Computed values

HSE06 hybrid DFT gives the (110) surface plane of magnesium ruthenium hydride (Mg2RuH6) (space group No. 225) (half a plane of H termination above Mg2RuH2, from the bulk band edges) an IP of 7.1 eV.
r²SCAN+rVV10 gives a substitutionally disordered alloy of CdSn0.1Si0.9P2 (space group No. 122) a heat of formation of -0.3 eV per atom.
r²SCAN+rVV10 predicts that a neutral missing Ge atom in high-temperature GeSe2 (Wyckoff 4e, x = 0.17, y = 0.15, z = 0.28, germanium-rich growth conditions) has an E_f of 1.7 eV.
r²SCAN with HSE06 band edges gives a H interstitial defect in BaS2O7 (space group No. 2) (Δμ at the growth limit of lowest defect ΔHf) a defect formation energy with EF halfway between the VBM and CBM of 0.59 eV.
r²SCAN with HSE06 band edges predicts that N on C's site in C (space group Fd-3m) has a zero-phonon line energy E_ZPL for capture of a hole by the defect with charge 0 of 3.38 eV, a dFC (hole capture, initial charge state 0) of 1.14 eV, a ⟨ħω⟩ (h⁺ capture, initial q = 0) of 75 meV, a lower-bound estimate of the Huang–Rhys parameter S for hole trapping in charge state 0 of 15.2, a ΔEb (classical, nonradiative hole capture, q = 0) of 1.11 eV and an emission peak energy for radiative hole capture in charge state 0 of 2.24 eV.
r2SCAN meta-GGA gives the Sr2SiO3Cl2 (100) surface (space group No. 87) (half a plane of Sr4O4Cl2 termination above Si) a displacement of surface oxygen atoms away from the middle of the slab of -0.09 angstrom, a displacement of surface strontium atoms away from the middle of the slab of -0.27 angstrom and a displacement of surface chlorine atoms away from the middle of the slab of -0.19 angstrom.
r²SCAN with HSE06 band edges predicts that a S-on-In antisite defect in yttrium indium sulfide (YIn3S6) (space group No. 11) (site 2e, (x, y, z) = (0.6, 0.25, 0.17), μ limit with the lowest defect E_form) has an E_f(q = +3, EF = E_VBM) of -0.48 eV, an E_f(q = +2, EF = E_VBM) of 0.36 eV, an E_f(q = +1, EF = E_VBM) of 0.57 eV, an E_f(q = 0, EF = E_VBM) of 1.55 eV and an E_f(q = -1, EF = E_VBM) of 2.17 eV.
r²SCAN with HSE06 band edges gives Fe on Ga's site in GaAl3N4 (space group Cm) a (2+/1+) defect level above the top of the valence band of 0.31 eV, a (2+/1+) defect level below the bottom of the conduction band of 4.58 eV, a (1+/0) defect level above the top of the valence band of 0.93 eV, a (1+/0) defect level below the bottom of the conduction band of 3.96 eV, a (0/1-) defect level above the top of the valence band of 3.63 eV and a (0/1-) defect level below the bottom of the conduction band of 1.26 eV.
r²SCAN+rVV10 with HSE06 band edges predicts that a Te-on-Sb antisite defect in Sb2Te2S (space group No. 166) (Δμ at the growth limit of lowest defect ΔHf) (remark: further charges may be stable) has a defect formation energy with EF halfway between the VBM and CBM of 0.70 eV.
r²SCAN with HSE06 band edges gives N on O's site in Ga(IO3)3 (space group P63) (site 6c at 0.13 0.55 0.79) (remark: further charges may be stable) a (3+/2+) defect level above the top of the valence band of 0.92 eV, a (3+/2+) defect level below the bottom of the conduction band of 3.99 eV, a (2+/0) defect level above the top of the valence band of 1.23 eV, a (2+/0) defect level below the bottom of the conduction band of 3.68 eV, a (0/1-) defect level above the top of the valence band of 2.19 eV and a (0/1-) defect level below the bottom of the conduction band of 2.71 eV.
HSE06 hybrid DFT predicts that a Ca substitutional on Si in 3C-SiC (remark: further charges may be stable) has a zero-phonon line energy E_ZPL for capture of a hole by the defect with charge -1 of 1.28 eV, a dFC (hole capture, initial charge state -1) of 0.42 eV, a ⟨ħω⟩ (h⁺ capture, initial q = -1) of 56 meV, a lower-bound estimate of the Huang–Rhys parameter S for hole trapping in charge state -1 of 7.5, a ΔEb (classical, nonradiative hole capture, q = -1) of 0.44 eV and an emission peak energy for radiative hole capture in charge state -1 of 0.86 eV.
r2SCAN meta-GGA predicts that the (001) surface of V2Pd3 (space group I4/mmm) (ending in Pd over V) has a displacement of surface palladium atoms away from the middle of the slab of -0.05 angstrom.
r²SCAN+rVV10 predicts that BaCaRhGa intermetallic (space group No. 160) has a monolayer thickness t (top to bottom atomic plane) of 3.92 angstrom, a single-layer strain on separation from the parent crystal of 1.1 %, a layer-to-layer distance in the crystal of 8.01 angstrom and a shortest distance between atoms in adjacent layers of 4.63 angstrom.
r2SCAN meta-GGA predicts that a neutral missing Zn atom in barium zinc oxide (Ba2ZnO3) (space group No. 15) (Zn-rich) has a Δμ_tot of 0.0 μB.
r²SCAN+rVV10 with HSE06 band edges predicts that a missing Se atom in ordered Mg0.75Hg0.25Se (space group No. 31) (crystallographic site 2a located at 0, 0.18, 0.37) (remark: further charges may be stable) has a (2+/0) defect level above the top of the valence band of 1.22 eV and a (2+/0) defect level below the bottom of the conduction band of 1.35 eV.
HSE06 hybrid DFT gives a substitutional Ag atom in Si (remark: another spin is within 0.1 eV) a total magnetization for charge state q = +1 of 2 μB and a total magnetization for charge state q = -1 of 2 μB.
HSE06 hybrid DFT predicts that migration of the Na interstitial in wurtzite BeO (space group No. 186) (q=+1) has an E_mig within the (0 0 1) plane of 0.57 eV.
HSE06 hybrid DFT gives indium selenide (In2Se5) (space group No. 15) a calculated monolayer band gap of 2.43 eV.
r²SCAN+U gives a substitutionally disordered alloy of Gd0.25Dy0.75VO3 (space group No. 62) a mean abs. μ_spin in Gd spheres (excl. Dy 4f moments) of 6.84 μB and a mean abs. μ_spin in V spheres (excl. Dy 4f moments) of 1.51 μB.
r²SCAN with HSE06 band edges gives a Ti substitutional on Ta in M-type YTaO4 (remark: further charges may be stable) a (0/1-) defect level above the top of the valence band of 1.12 eV, a (0/1-) defect level below the bottom of the conduction band of 4.59 eV, a (1-/2-) defect level above the top of the valence band of 5.21 eV and a (1-/2-) defect level below the bottom of the conduction band of 0.50 eV.
r²SCAN+rVV10 gives a single copper impurity atom in chalcopyrite CdSnAs2 (space group No. 122) (remark: it replaces Cd) a solution energy at the solubility limit of 0.48 eV and a volume change of -19.0 Å³ per solute atom.
r²SCAN with HSE06 band edges predicts that Pr on Sr's site in SrZn2O3 (space group Immm) (in the growth that favours it most) has an E_f(q = +1, EF = E_VBM) of -1.68 eV and an E_f(q = 0, EF = E_VBM) of 1.29 eV.
r2SCAN meta-GGA predicts that the C15 TaCo2 (110) surface (half a plane of Co termination above TaCo) has a γ_avg of 2.94 J m-2 and an average tensile surface stress (τ11 + τ22)/2 of 1.7 N/m.
HSE06 hybrid DFT gives a defect pair of a Zn substitutional on Al and a Li substitutional on Al in aluminum nitride (AlN) a pair binding energy (EF at the VBM, > 0 is attractive) of 0.04 eV, a pair binding energy (EF at midgap, > 0 is attractive) of -1.17 eV, a pair binding energy (EF at the CBM, > 0 is attractive) of -1.17 eV and a pair binding energy (neutral defects, > 0 is attractive) of 0.33 eV.
r²SCAN with HSE06 band edges predicts that a Ca substitutional on Na in sodium silver oxide (Na3AgO2) (space group No. 72) (crystallographic site 4a located at 0, 0, 0.25) has a (1+/0) defect level above the top of the valence band of 2.08 eV and a (1+/0) defect level below the bottom of the conduction band of 0.20 eV.
r²SCAN with HSE06 band edges predicts that a N substitutional on O in α-Ga2O3 has a number of unpaired spins in charge state +3 of 0.00, a number of unpaired spins in charge state +2 of 1, a number of unpaired spins in charge state +1 of 0.00, a number of unpaired spins in charge state 0 of 1 and a number of unpaired spins in charge state -1 of 0.00.
r²SCAN+rVV10 predicts that C5H5CdIN6O (space group P21/c) has an interlayer binding energy without relaxation of the isolated layer of 39.9 meV/Å^2, a layer-to-layer distance in the crystal of 6.61 angstrom and a shortest distance between atoms in adjacent layers of 1.74 angstrom.
r2SCAN meta-GGA predicts that a substitutionally disordered alloy of Ti2Al0.25Ga0.75C (space group No. 194) has an average Ti–Al nearest-neighbor distance of 2.85 angstrom, an average Ti–Ga nearest-neighbor distance of 2.84 angstrom, an average NN distance d(Al–Al) of 3.04 angstrom, an average Al–Ga nearest-neighbor distance of 3.05 angstrom and an average NN distance d(Ga–Ga) of 3.08 angstrom.
r²SCAN with HSE06 band edges predicts that Pd on Zn's site in wurtzite ZnO (space group P63mc) has a zero-phonon line energy E_ZPL for capture of a hole by the defect with charge 0 of 1.45 eV, a dFC (hole capture, initial charge state 0) of 0.66 eV, a ⟨ħω⟩ (h⁺ capture, initial q = 0) of 38 meV, a lower-bound estimate of the Huang–Rhys parameter S for hole trapping in charge state 0 of 17.6, a ΔEb (classical, nonradiative hole capture, q = 0) of 0.23 eV and an emission peak energy for radiative hole capture in charge state 0 of 0.78 eV.
HSE06 hybrid DFT predicts that the (001) surface of Ba2InO3F (space group P4/nmm) (ending in F over Ba, from the bulk band edges) has an IP of 4.1 eV.
r²SCAN+rVV10 predicts that the Y4Se2S (10-11) surface (space group No. 166) (Se termination above Y and S and, on the other side, Y termination above Se and Y) has a γ_avg of 1.17 J m-2 and an average tensile surface stress (τ11 + τ22)/2 of 0.8 N/m.
HSE06 hybrid DFT predicts that the (001) surface plane of calcium aluminum molybdenum oxide (Ca2AlMoO6) (space group No. 14) (Ca2O2 termination above 2 O, from the bulk band edges) has an IP of 3.2 eV.